Calculations on Ba₃SSe₂ (Immm, orthorhombic) with PET-OMAD-S (machine-learned potential) yield a V/N of 34.2 Å³ per atom.

With SevenNet-l3i5 (machine-learned potential), we obtain for Ag₄SnSiS₂Te₄ (Cm, monoclinic) (+1.2% strain applied along the [010] axis) (remark: doubtful: it relaxed to a cell whose proportions differ from the given one's by over 8%) a V/N of 29.0 Å³ per atom.

With AM05+SOC, we obtain for Ir₂Cu₃Al₃ (P3m1, trigonal) (+1.5% biaxial (0001) strain at constant perpendicular cell length) a density of states within about 0.2 eV of the Fermi energy of 0.333 states/eV per atom.

With HSE06 hybrid DFT, we obtain for K₃TeO₃F₃ (R3, rhombohedral) a theoretical minimum vertical band gap of 4.679 eV.

Calculations on Sc₂MnCdC (P4/mmm, tetragonal) with PET-OMat-S (machine-learned potential) (remark: not the ground state) yield a lowest ω_opt(Γ) (< 0 if imaginary) of 89.33 1/cm.

With DFT (PBEsol), we obtain for Ni2Ti3O8 (C2/m) a total magnetic moment per atom of 0.31 Bohr magnetons per atom.

Calculations on CdB₂O₄ (cadmium metaborate) (I4/m, tetragonal) (-2.4% strain applied along the [001] axis) with evGW@r2SCAN yield a theoretical bandgap energy of 5.61 eV.

Calculations on Pd₃Sb (Pm-3m, cubic) (constrained to the Ni₃Sb lattice) with DFT (PBEsol) yield a density of states within about 0.2 eV of the Fermi energy of 0.525 states/eV per atom, an average v_F of 4.824 10⁵ m/s, a G_H of 135.2 GPa, a Hill-averaged Young's modulus of 374.9 GPa, a C11 of 668.0 GPa and a C12 of 488.3 GPa.

With RPA@r2SCAN, we obtain for TiTaRu₃Al₃ (Pmm2, orthorhombic) an enthalpy of formation of -0.41 eV per atom.

With DFT (PBEsol), we obtain for MnRuGe (P6₃/mmc, hexagonal) an enthalpy of formation of -0.14 eV per atom.

Calculations on MoMnFeGa (F-43m) with r2SCAN meta-GGA yield an enthalpy of formation of 0.10 eV per atom.

With MACE-MPA-0 (machine-learned potential), we obtain for URuB₄ (Cmmm, orthorhombic) (+1% strain applied along the [001] axis) a strain energy per atom of 1.069 meV atom⁻¹ and a σ (uniaxial, tension positive) of 3.523 GPa.

Calculations on LaNi₂N₄ (I4₁/a, tetragonal) with r2SCAN meta-GGA yield a C33 of 344.1 GPa, a C44 of 33.98 GPa, a Poisson's ratio (Voigt–Reuss–Hill average) of 0.419, a longitudinal acoustic velocity (polycrystalline average) of 5.163 km s⁻¹, a transverse acoustic velocity v_T in polycrystalline form of 1.932 km s⁻¹ and a Debye temperature derived from elastic moduli of 288.6 K.

With r2SCAN meta-GGA, we obtain for BaCu2S4 (I41/a) a mass per unit volume of 4.076 g/cm3, an average nearest-neighbor distance of 2.352 angstrom, an a-axis lattice constant of 7.590 angstrom, a unit-cell edge length c of 11.11 angstrom and an average S-site bond length (2 nearest neighbors) of 2.235 angstrom.

Calculations on Al₂In₂SbTe₃ (Imm2, orthorhombic) with DFT (PBEsol) yield a density of states within about 0.2 eV of the Fermi energy of 0.345 states/eV per atom.

With r2SCAN meta-GGA, we obtain for MgCdHgTe₃ (C222₁, orthorhombic) an enthalpy of formation of -0.60 eV per atom.

With HSE06 hybrid DFT, we obtain for Be2GeSiAs4 (Ama2) a V/N of 19.2 Å³ per atom.

Measurements on unstrained Ar (solid, Fm-3m) find an electron mass of 0.45 m_e (from Wannier series of CH3I impurity, impurity exciton spectra). With rVV10, we obtain for fcc argon (biaxially strained by +1.6% in the (111) plane) an electron band mass of 0.54 m0.

With r2SCAN meta-GGA, we obtain for Ca₂MgAg₄Ga₃ (P-4m2, tetragonal) an a-axis lattice constant of 4.352 angstrom, a unit-cell edge length c of 11.14 angstrom, a mass per unit volume of 5.861 g/cm3 and an average nearest-neighbor distance of 2.732 angstrom.

With DFT (PBEsol), we obtain for Mn₂FeCo (Amm2, orthorhombic) (biaxially strained by -0.5% in the (001) plane) a density of states within about 0.2 eV of the Fermi energy of 1.290 states/eV per atom, a strain energy per atom of 0.974 meV atom⁻¹ and a mean in-plane stress (negative in compression) of -3.014 GPa.

Calculations on Cu₂Se₃ (Cmcm, orthorhombic) with HSE06 hybrid DFT yield a density of states within about 0.2 eV of the Fermi energy of 0.359 states/eV per atom.

With DFT (PBEsol), we obtain for MAX-phase Ti₂GaN (+2.25% strain applied along the [0001] axis) a theoretical bandgap energy of 0.00 eV.

With r2SCAN+rVV10, we obtain for Hf3SnSe7Te (P3m1) (+2.4% biaxial strain in the (0001) plane) a relative change in the (0001) interplanar spacing of -1.405 %.

Calculations on Hf5SSe9 (P3m1) with r2SCAN+D3(BJ) yield an electron band mass of 0.50 m0.